Simulation summary

a single molybdenum adatom at an A-type step, with its square microfacet, on Ru(0001) was studied in transition-state theory on r2SCAN+rVV10 with PBEsol's prefactor (remark: this method missed its lab check on barriers; the slab's magnetism may be an artefact; the prefactor is assumed, and may be tenfold off), where its exchange-mediated step-descent rate per path, 25 °C equals 3.2e+06 s⁻¹, its exchange-mediated step-descent rate per path, 100 °C equals 5.1e+07 s⁻¹, its exchange-mediated step-descent rate per path, 250 °C equals 1.2e+09 s⁻¹ and its exchange-mediated step-descent rate per path, 400 °C equals 6.8e+09 s⁻¹.
Within transition-state theory on RPBE with r2SCAN+rVV10's prefactor, a single Cu adatom at a B-type step on Cu(111) with Sn in every other edge site (remark: the same calculation in r2SCAN+rVV10 missed its lab check on barriers; the adatom is metastable, as it's lower once it enters or rearranges the surface; the added element's arrangement is assumed; the prefactor is assumed, and may be tenfold off) is found to have an exchange-mediated step-descent rate per path, 25 °C of 6.6e+10 s⁻¹.